Simulation summary

When rhombohedral In6GaSb2As5 (R3m) is calculated with PET-OMAD-S (machine-learned potential) (remark: without LO-TO splitting), the top optical phonon is 237 cm⁻¹.

We ran HSE on cubic Co2Si (Fm-3m) ((001) plane strained biaxially by -1%) (remark: doubtful) and found that its energy relative to the unstrained cell is -292.0 meV/atom and its mean in-plane stress, positive in tension is 4.986 GPa.

We ran LDA on Ti3WAu2 (P4/mmm) (remark: doubtful) and found that its net moment is 0.00 μB per atom.

We ran PET-OMat-S+D3(BJ) (machine-learned potential) on monoclinic ordered Hf0.5Zr0.5S1.5Se0.5 (Pm) (+2% uniaxial deformation along [001]) and found that its lowest optical phonon at the zone centre (negative if imaginary) is 63.17 cm⁻¹.

When tetragonal ordered AlP0.4As0.6 (I-4m2) (pressure: 1.5 GPa) is calculated with r²SCAN, the computed band gap is 1.74 eV.

When In3SbSe2 (I4/mmm) is calculated with HSE, the bulk modulus is 54 GPa.

When beta-TiCu3 is calculated with EAM (force field), the volume is 13.3 Å³ per atom.

When orthorhombic ordered Ba0.25Sr0.25Ca0.5O (Cmmm) is calculated with rigid-ion Morse (force field) (remark: doubtful: the cell and its end members may not have kept one structure), the energy of mixing from BaSr3O4 and BaCa3O4 in the Cmmm structure is 58.42 meV/atom.

We ran GGA-PBEsol on hexagonal MoNiSn (P63/mmc) (same cell size and shape as NbNiSn) and found that its net moment is 0.00 μB per atom.

When Au4ZrS4 (I-42m) is calculated with r²SCAN, the energy of formation is -0.37 eV per atom.

We ran GGA-PBEsol on monoclinic ordered Mg0.4Cd0.6Se0.6S0.4 (Cm) and found that its volume is 25.8 Å³ per atom.

When tetragonal RuPb2 (I4/mcm) (pressure: 1.5 GPa) is calculated with HSE, the lowest optical phonon at the zone centre (negative if imaginary) is 63.47 cm⁻¹.

We ran PET-OMAD-S (machine-learned potential) on orthorhombic Sc2TiN (Immm) (same cell size and shape as Sc2ZrN) (remark: without LO-TO splitting) and found that its top optical phonon is 541 cm⁻¹.

We ran r²SCAN on Ca2YCu3 (P4/mmm) (on the lattice of Ca2YZn3) (remark: doubtful) and found that its Drude plasma energy (along c) is 3.898 eV.

We ran GGA-PBEsol on triclinic Ag4S3O3 (P1) ((100) plane strained biaxially by -2%) (remark: doubtful: the gap is so narrow that the bands may be crossed or inverted) and found that its computed smallest direct gap is 0.176 eV.

We ran HSE on orthorhombic FrNa4Br5 (Immm) and found that its volume is 32.9 Å³ per atom.